DFT results

With r²SCAN+U, we obtain for MnGa₂MoO₈ (manganese gallium molybdenum oxide) (Cmmm) a distance to the next valence band of its spin of 0.34 eV.